| Crystal | Space group | Method | Result |
|---|---|---|---|
| La3MnAlS7 (lanthanum manganese aluminum sulfide) | P6_3 | r2SCAN | TDDFT absorption depth at 30.4 nm 67.7 nm; TDDFT absorption depth at 58.4 nm 12.3 nm; TDDFT reflectance at 30.4 nm 0.62 %; TDDFT reflectance at 58.4 nm 6.0 %; absorption length ratio L$_{abs}$(30.4 nm)/L$_{abs}$(58.4 nm) 5.5 |
| CdHf(CN$_2$)$_3$ | #188 | r2SCAN | crystal density 4.19 g/cm^3; energy relative to the most stable decomposition products 62 meV/atom; cohesive energy (E$_{coh}$) 5.72 eV/atom |